At the GGA-PBE level, O6 Pb1 Sr1 Ti2 in P4/mmm, tetragonal (uniaxial strain ε = -2% along [001]) (remark: doubtful) shows a m<sub>e</sub>* of 0.65 m_e.